First-principles data

DFT-HSE06 gives Tl2MgSiS4 in I-42m a mean atomic volume of 24.5 Å^3/atom. DFT-r2SCAN gives Ni2Si3 in P63/mmc a mean atomic volume of 12.8 Å^3/atom.